Calculated properties

Task: estimate the r2SCAN+rVV10 with HSE06 band edges result for cubic GeTe (100) on a Sb2Se3 (100) substrate.
Answer: ΔEv (film relative to the substrate) 1.23 eV and ΔEc (film relative to the substrate) 0.172 eV